Computed values

Compound; Case; Theory; Remark; A_iso(¹⁷O) [MHz]; ¹⁷O hyperfine coupling Axx (smallest-magnitude principal value) [MHz]; Intermediate-magnitude principal component of the oxygen-17 hyperfine interaction [MHz]; ¹⁷O HFC tensor principal value of greatest magnitude [MHz]
a-InGaZnO4 obtained at a quenching rate of 3 K ps⁻¹; "O atom (neighbours Ga at 1.82 Å (which has 3 O), In at 2.13 Å (5 O), In at 2.19 Å (6 O); 2.79 Å from the defect) at an O vacancy (charge +1; the missing O was bonded to 1 In and 2 Ga; nearest metals Ga at 1.8 Å, Ga at 2.0 Å, In at 2.5 Å, In at 3.2 Å and Ga at 3.7 Å)"; LAK on r²SCAN geometries; "not checked against measurements; a learned potential made the glass; this form is never the stable one in HSE06"; -28.8; -12.4; -13.1; -61.0